First-principles data

Crystal; Theory; E_surf [J/m^2]
pyrite-type zinc diselenide (100); DFT-r2SCAN; 0.26